Calculated properties

According to r²SCAN+rVV10, the reaction Mg-O + HF → Mg-F + H-O of one molecule with one Mg-O bond in amorphous CaMgSi₂O₆ network (at one 1.92 Å bond picked as typical, with the attacked Mg bonded to 4 O, and the leaving O to 1 Si, 1 Mg and 1 Ca at angles of 128° and 133° to the bond, in the product) (remark: a learned potential made the glass; other bonds change too; the molecule falls apart with no barrier; the attacked bond doesn't fully break) has a distance from the attacked Mg to the leaving O of 2.04 Å, a distance from the attacked Mg to the molecule's F of 2.04 Å, a distance from the molecule's F to the transferred H of 2.02 Å and a distance from the leaving O to the transferred H of 0.99 Å.